Formula & Symmetry & Case & Method & Remark & E_vac − E_CBM [eV] \\
\hline
BiSb2ScTe6 & Cm & 2D sheet, 2 layers thick & LDA & doubtful & 5.29 \\